C2HBr5 (Pnma) (at 1.5 GPa) was studied in r2SCAN+rVV10+SOC, where its mean electron mass equals 1.14 electron masses. Within PBEsol, Lu2TaNbO8 (P2) (on the lattice of Gd2TaNbO8) is found to have an onset of strong absorption (10 per μm) of 4.137 eV, a reflectance at 589 nm of 17.00 %, a refractive index at 589 nm of 2.403, an extinction coefficient at 589 nm of 0.000, a refractive index at 193 nm of 2.386 and an extinction coefficient at 193 nm of 0.957. Ge12 Si1 Sn1 (R3m) was studied in PET-OMAD-S (machine-learned potential), where its energy of formation equals 0.02 eV per atom. Within HSE06, Co1 Y1 (P63/mmc) is found to have a net moment of 0.28 μB per atom. Measurements on Co1 Y1 (amorphous) find a saturation moment per atom of 0.3 μB (film, 4.2 K). Within PBEsol, Cu1 Sn1 Zr6 (Pm-3) (+2% strain applied along the [111] axis) is found to have a density of states within about 0.2 eV of the Fermi level of 0.696 states/eV per atom, an energy relative to the unstrained cell of 2.775 meV/atom and a uniaxial stress, positive in tension of 2.358 GPa. C6H2Ga2Cl2O4 (P-1) ([100] axis strained by +1.6%, remaining dimensions unchanged) was studied in HSE06+D3, where its calculated band gap equals 2.14 eV. Co3Pd2Pt3 (P3m1) was studied in LDA, where its density of states within about 0.2 eV of the Fermi level equals 1.050 states/eV per atom, its spin polarisation near the Fermi level equals -56.08 %, its largest spin moment on one atom equals 1.940 μB, its magnetocrystalline anisotropy (positive for an easy axis) equals 0.611 meV/atom, its magnetocrystalline anisotropy per volume (positive for an easy axis) equals 7.446 MJ/m³ and its orbital moment of the most magnetic element equals 0.081 μB. Pd1 S2 Se2 W1 (P-3m1) was studied in r2SCAN+rVV10, where its energy of formation equals -0.31 eV per atom. Within r²SCAN, Al4 Ga2 Lu1 P7 (Imm2) (external pressure of 2 GPa) is found to have a calculated band gap of 1.25 eV. Within rev-vdW-DF2, Cd2 Hg2 S1 Te3 (P3m1) is found to have a volume of 33.9 Å³ per atom. Within PBEsol+DMFT, CuAu-type PtNi is found to have a largest lasting moment of a d shell in the paramagnet of 0.308 μB, a largest instantaneous moment of a d shell of 1.063 μB and a mass enhancement of the quasiparticles of 1.609. Within HSE06, Bi1 Ca1 P1 Sr2 (P4/mmm) (external pressure of 1.5 GPa) is found to have a lattice constant a of 5.675 Å, a lattice constant c of 5.359 Å, a density of 4.380 g/cm³, a mean distance to the nearest neighbour of 2.987 Å, a shortest distance from Ca to its first shell of neighbours of 2.679 Å and a longest distance from Ca to its first shell of neighbours of 2.679 Å. Fe1 Rh1 Ti4 (P4/mmm) (-0.5% strain applied along the [110] axis) was studied in LAK, where its calculated band gap equals 0.00 eV. Within HISS, Co3 Mn1 W1 (Cc) is found to have a density of states within about 0.2 eV of the Fermi level of 0.330 states/eV per atom, a spin polarisation near the Fermi level of -19.90 % and a largest spin moment on one atom of 3.725 μB. Within HSE06, InPbGaF6 (P312) (on the lattice of InCdGaF6) is found to have a calculated band gap of 3.96 eV. Within optB86b-vdW+U, Cu2 La1 Si2 Y1 (P-3m1) is found to have a density of states within about 0.2 eV of the Fermi level of 0.336 states/eV per atom. Mg2 O3 Pd1 (Immm) was studied in PBEsol+DMFT, where its largest lasting moment of a d shell in the paramagnet equals 1.621 μB and its largest instantaneous moment of a d shell equals 1.711 μB. Hg2 Mg1 Te5 Zn2 (R3m) (43% unlike-species pairs, R3m ordering) was studied in HSE06, where its calculated band gap equals 1.07 eV. Within PBEsol, C2 Ta1 Ti3 Tl2 (P3m1) is found to have a volume of 15.0 Å³ per atom. Br3 Cl3 Ti2 (Amm2) (+1.5% (010) biaxial strain) was studied in PBEsol+DMFT, where its calculated band gap equals 0.00 eV. Within MS-B86bl, Cd1 Pb2 Sn1 Te4 (P4/mmm) (57% unlike-species pairs, P4mm ordering) (remark: doubtful) is found to have a density of states within about 0.4 eV of the Fermi level of 0.169 states/eV per atom. Within SCAN+rVV10, Mn1 O6 Pd1 Pt1 (P-31c) (ferromagnetic (0001) planes stacked antiferromagnetically) is found to have a calculated band gap of 1.59 eV. Within r²SCAN, As2 O6 Pb1 (P-31m) (same cell size and shape as PbV2O6) is found to have a mean electron mass of 0.38 electron masses. Within r2SCAN+rVV10, Nb2 S2 Se8 Ti3 (P3m1) is found to have a volume of 21.5 Å³ per atom. Within HSE06, Al1 Ga4 Ir1 (I4/mcm) (-2.4% (001) biaxial strain) is found to have a volume of 16.2 Å³ per atom. Within r²SCAN, Au1 Ca2 Ga1 Se4 (I-42m) is found to have a calculated band gap of 0.99 eV. Within r2SCAN+D3(BJ), Cd1 O2 Sn1 (Imma) is found to have a volume of 16.7 Å³ per atom. Within rigid-ion Morse (force field), O4 Si1 Sn1 (P63) (remark: doubtful) is found to have a volume of 22.5 Å³ per atom. Within PET-OMat-S+D3(BJ) (machine-learned potential), Ga2 Hg1 S1 Se3 (P1) is found to have a lowest optical phonon at the zone centre (negative if imaginary) of 47.19 cm⁻¹. Hg6 S1 Te5 (P3m1) was studied in Stillinger-Weber (force field), where its lowest optical phonon at the zone centre (negative if imaginary) equals 18.72 cm⁻¹. Within SevenNet-l3i5 (machine-learned potential), Fe1 Mn3 Si4 Y2 (P-4m2) is found to have a volume of 15.6 Å³ per atom. Within PBEsol, Nb4Co3 (P6/mmm) is found to have a lowest optical phonon at the zone centre (negative if imaginary) of 108.5 cm⁻¹.